Relaxed structures from a DFT study of Au on B's site at the As core of the 30° Shockley partial in BAs (F-43m)

They can include metastable forms and reference structures, such as a clean host or a free molecule. Learned potentials proposed many of the starting structures, and made any amorphous part.

The defect in the dipole's cell (As288AuB287, charge -2), relaxed in r2SCAN:
576
Lattice="18.0959 -16.6167 0.8433 17.1672 16.6167 -0.6945 0 0 13.5337" pbc="T T T"
As 10.551 7.952 -0.281
B 12.527 8.638 -0.177
B 24.256 8.63 -0.196
B 20.442 3.109 -0.052
As 14.516 5.17 -0.132
As 20.396 5.176 -0.094
B 16.475 5.859 -0.1
B 22.335 5.873 -0.133
As 16.46 7.933 -0.107
As 22.315 7.932 -0.137
B 18.415 8.619 -0.095
As 12.545 10.721 -0.15
As 18.419 10.691 -0.066
B 14.521 11.399 -0.082
B 20.369 11.375 -0.077
As 18.508 2.412 -0.032
As 20.384 13.447 -0.01
As 14.567 13.473 -0.01
B 16.539 14.167 0.022
As 10.884 -0.506 0.143
B 22.656 -2.404 0.216
B 10.957 -2.539 0.282
B 9.051 -5.324 0.432
As 26.688 -3.013 0.417
As 7.085 -5.947 0.521
B 26.683 -5.125 0.464
As 9.045 -3.308 0.457
B 5.149 -2.483 0.653
B 28.708 -2.372 0.775
As 5.125 -0.371 0.839
B 3.265 0.356 0.884
As 34.753 -0.355 0.989
B 32.844 0.352 1.028
As 3.529 2.437 1.022
B 5.543 3.114 1.089
As 28.854 -0.294 1.16
As 5.59 5.195 1.157
B 29.115 3.183 1.302
As 29.141 5.231 1.332
B 7.572 5.88 1.306
As 9.634 2.341 1.429
B 9.565 8.667 1.377
As 27.181 2.524 1.491
B 11.592 3.077 1.526
As 11.555 5.161 1.469
As 23.321 5.193 1.545
B 13.522 5.86 1.541
B 25.252 5.91 1.452
As 13.513 7.941 1.531
As 25.241 7.955 1.464
As 15.566 2.406 1.634
As 21.434 2.422 1.64
B 17.513 3.101 1.644
B 23.359 3.128 1.583
As 17.467 5.172 1.601
B 19.414 5.862 1.598
As 19.394 7.93 1.592
B 15.478 8.627 1.581
B 21.341 8.618 1.568
As 15.491 10.703 1.612
As 21.339 10.679 1.594
B 17.453 11.39 1.637
As 19.605 -0.348 1.749
As 25.4 -0.291 1.75
B 15.683 0.333 1.741
B 21.535 0.351 1.721
As 17.489 13.465 1.705
B 19.44 14.161 1.707
As 13.755 -0.369 1.76
B 9.886 0.275 1.763
As 15.788 -14.175 1.86
B 17.745 -13.475 1.853
As 17.798 -11.404 1.91
B 19.76 -10.712 1.926
As 19.781 -8.637 1.947
B 15.87 -7.949 1.945
As 15.856 -5.881 1.93
B 17.802 -5.187 1.916
As 17.758 -3.116 1.863
B 13.844 -2.446 1.872
B 19.7 -2.42 1.861
As 8.049 -0.589 1.887
B 13.918 -10.703 1.962
As 13.924 -8.643 1.979
B 21.745 -7.946 1.987
As 21.739 -5.868 1.967
B 11.96 -5.244 2
B 23.701 -5.166 2.027
As 11.929 -3.19 1.957
As 23.668 -3.088 1.958
B 25.62 -2.353 2.017
As 25.689 -8.647 2.131
B 10.03 -7.996 2.09
As 10.023 -5.955 2.106
As 27.677 -5.85 2.2
B 6.114 -5.26 2.239
B 8.068 -2.603 2.153
B 27.168 0.571 2.176
As 6.119 -3.207 2.291
B 29.664 -5.19 2.374
As 29.705 -3.111 2.453
B 31.708 -2.44 2.534
As 2.332 -0.359 2.546
B 6.286 0.31 2.478
B 0.428 0.349 2.576
As 31.9 -0.355 2.708
B 30.025 0.348 2.784
As 6.544 2.382 2.774
As 30.08 2.451 2.934
B 8.579 3.02 3.045
As 8.574 5.136 3.027
B 28.17 5.921 3.047
B 26.208 3.288 3.144
As 26.208 5.292 3.141
B 10.551 5.852 3.127
As 10.552 7.951 3.103
B 22.343 5.875 3.249
As 22.323 7.937 3.246
B 12.526 8.638 3.208
B 24.268 8.628 3.186
As 12.542 10.723 3.237
As 12.618 2.395 3.268
As 18.513 2.413 3.348
As 24.326 2.461 3.278
B 14.57 3.099 3.303
B 20.449 3.109 3.329
As 14.522 5.173 3.253
As 20.403 5.177 3.288
B 16.479 5.864 3.283
As 16.464 7.936 3.276
B 18.42 8.626 3.287
As 18.429 10.698 3.316
B 14.519 11.399 3.307
B 20.382 11.388 3.304
As 16.683 -0.353 3.444
B 12.759 0.322 3.429
B 18.617 0.342 3.431
B 24.363 0.371 3.387
As 14.563 13.475 3.383
As 20.416 13.462 3.364
B 16.535 14.167 3.415
As 18.692 -14.177 3.536
B 16.767 -2.426 3.54
As 10.837 -0.395 3.477
As 22.481 -0.333 3.45
B 14.848 -13.469 3.581
B 20.669 -13.475 3.562
As 14.883 -11.402 3.632
As 20.73 -11.403 3.621
B 16.832 -10.71 3.612
As 16.846 -8.64 3.632
B 18.8 -7.948 3.634
As 18.788 -5.876 3.617
B 14.875 -5.196 3.621
B 20.741 -5.183 3.638
As 14.832 -3.126 3.568
As 20.698 -3.111 3.578
B 10.932 -2.473 3.627
B 22.643 -2.402 3.602
B 22.708 -10.72 3.679
As 22.732 -8.636 3.696
B 12.952 -7.964 3.687
As 12.939 -5.908 3.677
As 11.007 -8.652 3.762
B 24.704 -7.939 3.787
As 24.711 -5.846 3.755
B 9.045 -5.259 3.811
B 26.688 -5.132 3.844
As 9.023 -3.206 3.832
As 26.702 -3.027 3.795
As 7.096 -5.933 3.905
B 5.198 -2.467 4.026
B 27.227 0.566 4
B 28.734 -2.39 4.137
As 5.305 -0.376 4.163
B 3.38 0.341 4.21
As 34.738 -0.356 4.408
As 28.983 -0.318 4.422
B 32.819 0.35 4.449
As 3.553 2.427 4.392
B 5.559 3.103 4.465
As 5.598 5.186 4.532
As 27.213 2.514 4.721
B 29.133 3.191 4.652
As 29.147 5.234 4.704
B 7.584 5.855 4.678
As 9.63 2.353 4.832
B 9.565 8.666 4.761
B 11.597 3.083 4.913
As 11.56 5.165 4.855
As 23.32 5.2 4.937
B 13.527 5.864 4.925
B 25.251 5.92 4.865
As 13.517 7.942 4.914
As 25.242 7.969 4.869
B 21.345 8.626 4.95
As 25.524 -0.276 5.009
As 15.579 2.411 5.019
As 21.432 2.425 5.032
B 17.522 3.105 5.027
B 23.355 3.134 4.973
As 17.472 5.176 4.984
B 19.418 5.867 4.979
As 19.399 7.936 4.974
B 15.484 8.629 4.963
As 15.499 10.704 4.994
As 21.348 10.69 4.977
B 17.463 11.394 5.018
As 13.766 -0.361 5.136
As 19.601 -0.347 5.146
B 9.823 0.299 5.107
B 15.693 0.339 5.115
B 21.52 0.352 5.126
As 17.509 13.468 5.084
B 19.471 14.165 5.084
B 17.743 -13.475 5.245
As 17.759 -3.117 5.245
B 19.7 -2.42 5.245
As 15.783 -14.176 5.255
As 17.796 -11.403 5.297
B 13.923 -10.705 5.341
B 19.759 -10.71 5.312
As 19.781 -8.635 5.331
B 15.872 -7.949 5.327
As 15.858 -5.882 5.312
As 21.742 -5.863 5.349
B 17.803 -5.187 5.299
As 11.917 -3.148 5.317
As 23.679 -3.073 5.335
B 13.844 -2.435 5.25
As 13.929 -8.649 5.36
B 21.745 -7.942 5.37
B 11.954 -5.217 5.368
B 23.705 -5.154 5.406
B 25.645 -2.34 5.38
As 25.693 -8.657 5.506
B 10.026 -7.973 5.473
As 10.017 -5.92 5.484
As 27.674 -5.849 5.586
B 6.123 -5.242 5.624
B 8.061 -2.53 5.554
As 6.138 -3.188 5.677
B 29.657 -5.185 5.762
As 29.692 -3.101 5.847
As 8.1 -0.526 5.803
B 31.688 -2.433 5.926
As 2.425 -0.358 5.903
B 0.502 0.347 5.942
B 6.29 0.328 5.87
As 31.798 -0.342 6.122
B 29.851 0.383 6.205
As 6.544 2.391 6.162
As 30.03 2.464 6.324
B 8.581 3.033 6.441
As 8.575 5.146 6.413
B 28.176 5.908 6.425
B 26.269 3.118 6.514
As 26.243 5.201 6.515
B 10.554 5.858 6.51
As 10.554 7.955 6.484
As 14.529 5.179 6.637
B 22.339 5.883 6.633
As 22.324 7.947 6.63
B 12.529 8.639 6.589
B 24.263 8.654 6.571
As 12.547 10.722 6.616
B 24.512 0.384 6.736
As 12.631 2.402 6.651
As 18.514 2.416 6.733
As 24.348 2.443 6.654
B 14.58 3.106 6.686
B 20.447 3.114 6.714
As 20.401 5.183 6.672
B 16.485 5.869 6.666
As 16.468 7.941 6.66
B 18.424 8.63 6.671
As 18.434 10.702 6.7
B 14.524 11.4 6.684
B 20.389 11.393 6.689
As 10.866 -0.369 6.793
As 16.694 -0.352 6.819
As 22.56 -0.333 6.813
B 12.794 0.329 6.81
B 18.613 0.343 6.81
As 14.572 13.475 6.756
As 20.427 13.467 6.752
B 16.546 14.168 6.787
As 18.714 -14.178 6.914
B 20.688 -13.481 6.938
As 14.835 -3.127 6.945
B 16.769 -2.426 6.92
B 14.825 -13.474 6.969
As 14.874 -11.404 7.018
As 20.738 -11.406 6.999
B 16.828 -10.711 6.997
As 16.845 -8.64 7.016
B 18.8 -7.946 7.018
As 12.938 -5.911 7.042
As 18.79 -5.874 7
B 14.875 -5.198 7
B 20.745 -5.179 7.021
As 20.704 -3.106 6.96
B 10.939 -2.457 7.004
B 22.656 -2.402 6.982
B 22.713 -10.722 7.056
As 11.003 -8.655 7.139
As 22.734 -8.636 7.074
B 12.951 -7.969 7.059
As 24.708 -5.84 7.131
B 24.704 -7.932 7.158
B 9.052 -5.246 7.21
B 26.682 -5.122 7.228
As 9.031 -3.196 7.222
As 26.687 -3.012 7.183
As 7.099 -5.914 7.291
B 5.213 -2.459 7.415
B 28.706 -2.371 7.542
As 5.33 -0.365 7.57
B 3.404 0.342 7.624
As 34.769 -0.354 7.754
B 32.854 0.352 7.795
As 3.56 2.433 7.78
As 28.851 -0.293 7.927
B 5.559 3.117 7.85
As 5.598 5.2 7.914
B 7.574 5.903 8.042
B 29.114 3.184 8.068
As 29.141 5.232 8.096
B 9.566 8.675 8.138
As 9.639 2.377 8.215
As 11.565 5.176 8.238
B 25.253 5.916 8.217
As 25.243 7.964 8.228
As 27.18 2.524 8.257
B 11.605 3.094 8.291
B 23.36 3.131 8.349
As 23.323 5.197 8.311
B 13.53 5.871 8.308
As 13.519 7.949 8.297
B 15.484 8.633 8.346
B 21.348 8.629 8.335
B 9.889 0.308 8.441
As 15.584 2.415 8.403
As 21.435 2.424 8.407
B 17.525 3.109 8.412
As 17.474 5.179 8.368
B 19.42 5.87 8.364
As 19.401 7.938 8.358
As 15.497 10.708 8.377
As 21.352 10.695 8.362
B 17.46 11.396 8.4
As 13.826 -0.359 8.496
As 19.606 -0.347 8.514
As 25.398 -0.291 8.517
B 15.73 0.342 8.488
B 21.535 0.352 8.488
As 17.502 13.47 8.466
B 19.461 14.165 8.465
As 15.792 -14.175 8.627
B 17.75 -13.475 8.618
As 17.758 -3.115 8.627
B 13.858 -2.44 8.63
B 19.701 -2.419 8.626
As 17.8 -11.404 8.676
B 13.917 -10.703 8.728
B 19.763 -10.712 8.692
As 13.925 -8.643 8.743
As 19.782 -8.637 8.713
B 15.87 -7.948 8.711
As 15.857 -5.881 8.694
As 21.739 -5.868 8.733
B 11.966 -5.242 8.734
B 17.802 -5.186 8.682
As 11.938 -3.185 8.675
As 23.667 -3.087 8.724
B 21.745 -7.946 8.752
B 23.7 -5.166 8.792
B 25.619 -2.353 8.783
As 25.688 -8.632 8.875
B 10.028 -7.977 8.854
As 10.022 -5.928 8.867
B 27.166 0.572 8.942
As 27.679 -5.845 8.964
B 6.13 -5.234 9.012
B 8.088 -2.51 8.976
B 29.665 -5.187 9.138
As 6.152 -3.175 9.071
As 29.706 -3.109 9.217
B 31.709 -2.438 9.298
As 8.212 -0.491 9.334
As 2.392 -0.356 9.286
B 0.468 0.348 9.325
B 6.348 0.338 9.302
As 31.9 -0.354 9.47
B 30.025 0.35 9.548
As 6.552 2.42 9.549
As 30.08 2.452 9.699
B 8.565 3.149 9.78
As 8.561 5.209 9.757
B 28.171 5.922 9.809
B 26.207 3.289 9.909
As 26.208 5.292 9.905
B 10.553 5.879 9.887
As 10.556 7.968 9.866
As 11.076 -0.446 10
As 12.628 2.411 10.033
As 24.326 2.461 10.045
As 14.529 5.183 10.021
B 16.484 5.869 10.049
B 22.343 5.875 10.016
As 16.466 7.941 10.042
As 22.323 7.936 10.012
B 12.531 8.648 9.974
B 24.269 8.627 9.953
As 12.546 10.73 10.002
As 18.515 2.414 10.118
B 14.577 3.111 10.07
B 20.45 3.109 10.097
As 20.403 5.178 10.056
B 18.42 8.627 10.053
As 18.428 10.699 10.081
B 14.522 11.404 10.071
B 20.379 11.386 10.071
As 14.565 13.478 10.146
As 20.41 13.46 10.133
As 16.691 -0.353 10.213
As 22.478 -0.334 10.219
B 12.889 0.344 10.163
B 18.621 0.342 10.201
B 24.361 0.371 10.155
B 16.539 14.169 10.175
As 18.704 -14.177 10.297
B 14.848 -13.467 10.346
B 20.681 -13.479 10.32
As 14.836 -3.126 10.332
As 20.697 -3.111 10.346
B 16.77 -2.425 10.306
As 14.883 -11.4 10.399
As 20.736 -11.405 10.383
B 16.833 -10.709 10.378
B 22.712 -10.72 10.441
As 16.846 -8.639 10.398
B 12.951 -7.958 10.447
B 18.8 -7.947 10.4
As 12.939 -5.899 10.43
As 18.788 -5.875 10.384
B 14.877 -5.195 10.385
B 20.741 -5.183 10.405
B 10.984 -2.497 10.36
B 22.642 -2.403 10.37
As 11.008 -8.652 10.52
As 22.734 -8.636 10.46
B 24.706 -7.94 10.547
As 24.712 -5.847 10.518
B 9.05 -5.255 10.597
B 26.689 -5.131 10.61
As 9.038 -3.198 10.631
As 26.702 -3.027 10.561
As 7.097 -5.934 10.673
B 5.192 -2.473 10.798
B 27.227 0.567 10.766
B 28.735 -2.389 10.903
As 5.28 -0.375 10.944
B 3.371 0.344 10.99
As 34.746 -0.354 11.158
As 28.983 -0.317 11.186
B 32.824 0.35 11.204
As 3.551 2.432 11.16
B 5.551 3.115 11.235
As 5.596 5.195 11.302
B 29.134 3.192 11.417
B 7.58 5.872 11.442
As 27.213 2.515 11.487
As 9.564 2.556 11.508
As 29.147 5.235 11.468
B 9.565 8.67 11.528
As 11.569 5.19 11.616
B 25.251 5.915 11.63
As 25.242 7.96 11.634
Au 9.524 0.099 11.671
B 11.57 3.12 11.656
B 23.354 3.131 11.741
As 23.319 5.196 11.704
B 13.531 5.882 11.691
B 19.412 5.859 11.747
As 19.389 7.924 11.741
As 13.521 7.953 11.68
B 15.485 8.635 11.73
B 21.332 8.606 11.717
As 21.324 10.661 11.745
As 25.523 -0.277 11.776
As 15.573 2.409 11.788
As 21.43 2.423 11.8
B 17.517 3.102 11.796
As 17.467 5.171 11.751
As 15.498 10.706 11.76
B 17.459 11.393 11.784
As 17.498 13.466 11.849
B 19.452 14.162 11.849
As 13.778 -0.367 11.907
As 19.595 -0.348 11.919
B 15.698 0.336 11.892
B 21.516 0.351 11.897
As 15.784 -14.175 12.017
B 17.745 -13.475 12.006
As 17.756 -3.116 12.014
B 13.856 -2.442 12.019
B 19.698 -2.42 12.014
As 17.798 -11.403 12.061
B 13.921 -10.7 12.107
B 19.761 -10.711 12.076
As 13.927 -8.641 12.127
As 19.782 -8.636 12.097
B 15.871 -7.947 12.094
B 21.747 -7.944 12.137
As 15.856 -5.881 12.079
As 21.743 -5.864 12.116
B 11.96 -5.223 12.132
B 17.801 -5.186 12.067
As 11.932 -3.157 12.081
As 23.681 -3.077 12.103
B 25.645 -2.341 12.147
B 10.032 -7.992 12.236
As 10.028 -5.95 12.244
B 23.707 -5.16 12.175
As 25.691 -8.65 12.274
As 27.675 -5.847 12.353
B 6.09 -5.292 12.391
B 7.987 -2.619 12.411
B 29.658 -5.183 12.529
As 6.076 -3.255 12.457
As 29.693 -3.1 12.614
B 31.689 -2.432 12.69
As 2.379 -0.358 12.666
B 0.472 0.349 12.702
B 6.079 0.327 12.727
As 31.801 -0.341 12.883
As 6.509 2.387 12.94
As 7.763 -0.666 12.974
B 29.853 0.384 12.969
As 30.031 2.465 13.089
B 8.556 3.066 13.184
As 8.554 5.16 13.196
B 28.179 5.902 13.192
B 26.269 3.117 13.281
As 26.243 5.198 13.282
B 10.546 5.855 13.277
As 12.587 2.385 13.401
As 24.348 2.442 13.421
B 14.551 3.091 13.448
B 24.513 0.383 13.504
As 16.676 -0.355 13.602
As 22.561 -0.334 13.58
B 12.759 0.303 13.571
B 18.601 0.34 13.588
As 18.705 -14.177 13.68
B 14.825 -13.473 13.733
B 20.678 -13.477 13.704
As 14.832 -3.127 13.72
As 20.704 -3.107 13.728
B 16.765 -2.427 13.693
As 14.874 -11.403 13.783
As 20.736 -11.404 13.766
B 16.828 -10.711 13.762
B 22.712 -10.72 13.827
As 16.845 -8.64 13.782
As 22.734 -8.636 13.845
B 12.949 -7.963 13.832
B 18.8 -7.947 13.784
As 12.935 -5.902 13.821
As 18.789 -5.874 13.767
B 14.874 -5.197 13.771
B 20.745 -5.18 13.788
As 11.005 -8.664 13.907
B 24.706 -7.941 13.935
As 24.71 -5.846 13.904
